Q: What does r2SCAN+U+rVV10 give for trigonal cesium tin vanadium bromide CsSnVBr6 [P312]?
A: The in-plane (ab) hole effective mass is 7.3 mₑ.

Task: estimate the DFT (r2SCAN) result for triclinic CuEr2Ge4O12 [P-1].
Answer: m_h* at 25° from [1−11] 2.3 mₑ, m_h* at 10° from [10−1] 2.8 mₑ and effective mass of holes at 15° to the b-axis 25 mₑ

Q: What does DFT (r2SCAN) give for monoclinic Ge3O8Sr2 [P21/c]?
A: The m_h* at 23° from [101] is 11 mₑ.

Task: estimate the r2SCAN+U result for orthorhombic BaCoFO4P [P212121].
Answer: hole effective mass along [010] 30 mₑ

Q: What does DFT (r2SCAN) give for rhombohedral HfNb3O24P6 [R3]?
A: The in-plane (ab) hole effective mass is 17 mₑ and the m*_h,∥c is 5.7 mₑ.

Q: What does r2SCAN+rVV10 give for monoclinic cesium thallium osmium chloride CsTl2OsCl8 [P2/m]?
A: The m_h* at 6° from [101] is 0.71 mₑ, the hole effective mass along [010] is 1.0 mₑ and the m_h* at 4° from [10−1] is 7.2 mₑ.

Q: What does DFT (r2SCAN) give for LaWBO6 [P21]?
A: The hole effective mass along [010] is 1.6 mₑ, the m_h* (24° from a*) is 8.6 mₑ and the m_h* at 5° from [10−1] is 14 mₑ.

Q: What does r2SCAN+rVV10 give for monoclinic rubidium potassium hafnium sulfide RbKHfS3 [C2/c]?
A: The m* of holes at 11° from the c-axis is 1.1 mₑ, the m_h* (11° from a*) is 2.2 mₑ and the hole effective mass along [010] is 33 mₑ.

Task: estimate the r2SCAN+rVV10 result for orthorhombic AuRbSe2TeU [Cmcm].
Answer: hole mass along the a-axis 0.72 mₑ, m*_h,∥c 2.3 mₑ and hole effective mass along [010] 40 mₑ

Task: estimate the r2SCAN+rVV10 result for rhombohedral strontium cerium thorium phosphide Sr4CeTh3P8 [R-3m].
Answer: in-plane (ab) hole effective mass 0.64 mₑ and m*_h,∥c 1.0 mₑ

Task: estimate the DFT (r2SCAN) result for orthorhombic radium copper scandium oxide Ra4Cu2Sc2O9 [Fmmm].
Answer: m*_h,∥c 1.3 mₑ, hole mass along the a-axis 4.7 mₑ and hole effective mass along [010] 7.1 mₑ

Q: What does DFT (r2SCAN) give for rhombohedral CaO6P2Tl2 [R-3m]?
A: The in-plane (ab) hole effective mass is 2.4 mₑ and the m*_h,∥c is 0.53 mₑ.

Q: What does r2SCAN+rVV10 give for monoclinic iron tantalum sulfide FeTa2S6 [Cm]?
A: The hole mass along the a-axis is 1.8 mₑ, the hole effective mass along [010] is 2.4 mₑ and the hole effective mass perpendicular to the ab plane is 17 mₑ.

Task: estimate the r2SCAN+rVV10 result for C14H40Si6 [P-1].
Answer: m_h* at 5° from [11−1] 2.4 mₑ and m_h* at 7° from [111] 4.5 mₑ

Task: estimate the r2SCAN+rVV10 result for monoclinic C4H8N10O6 [P21/c].
Answer: hole effective mass along [101] 2.7 mₑ and hole effective mass along [010] 8.3 mₑ

Task: estimate the r2SCAN+U+rVV10 result for monoclinic rubidium scandium titanium bromide RbScTiBr6 [C2/c].
Answer: hole effective mass along [010] 11 mₑ and hole effective mass at 3° from the a axis 36 mₑ

Q: What does r2SCAN+U give for triclinic MgMn4O22Si8 [P1]?
A: The m*_h,∥c is 1.6 mₑ and the m_h* at 18° from [110] is 13 mₑ.

Task: estimate the DFT (r2SCAN) result for triclinic neodymium molybdenum oxide Nd2Mo4O15 [P-1].
Answer: m_h* at 3° from [1−10] 5.4 mₑ and m_h* at 5° from [110] 22 mₑ

Task: estimate the r2SCAN+rVV10 result for monoclinic C6H14N4 [C2/c].
Answer: hole effective mass along [010] 3.6 mₑ, hole effective mass at 15° from the c* axis 4.3 mₑ and hole effective mass at 15° from the a axis 5.1 mₑ

Task: estimate the DFT (r2SCAN) result for monoclinic O16P4TbTm3 [Cm].
Answer: hole effective mass along [010] 2.3 mₑ, hole effective mass along [10−1] 2.4 mₑ and hole effective mass along [101] 8.2 mₑ

Task: estimate the r2SCAN+rVV10 result for orthorhombic GeH2I2S [Cmc21].
Answer: hole effective mass along [010] 0.44 mₑ, m*_h,∥c 0.48 mₑ and hole mass along the a-axis 15 mₑ

Task: estimate the r2SCAN+rVV10 result for rhombohedral gadolinium chloride GdCl2 [R3m].
Answer: in-plane (ab) hole effective mass 0.52 mₑ and m*_h,∥c 1.1 mₑ

Q: What does DFT (r2SCAN) give for monoclinic potassium scandium titanium sulfide K2Sc2TiS6 [C2/m]?
A: The hole effective mass along [010] is 0.40 mₑ, the hole mass along the a-axis is 0.45 mₑ and the hole effective mass perpendicular to the ab plane is 20 mₑ.

Q: What does r2SCAN+rVV10 give for C18H16Cl2 [P-1]?
A: The hole mass along the a-axis is 5.3 mₑ, the effective mass of holes at 9° to the b-axis is 12 mₑ and the hole effective mass at 5° from the c* axis is 28 mₑ.